Simulation summary

the gas-phase reaction Ge(iPr-amd)2 → Ge(iPr-amd) + iPr-amd, iPr-amd: N,N'-diisopropylacetamidinato
functional: PBE0-D3(BJ)
shortest Ge-N distance to the leaving ligand in the reactant: 1.996 Å
longest Ge-N distance to the leaving ligand in the reactant: 2.278 Å
total Wiberg-Mayer bond order to the leaving ligand: 1.03
Bader charge on the leaving ligand in the reactant: -0.59 e
electronic dissociation energy to unrelaxed fragments: 359 kJ/mol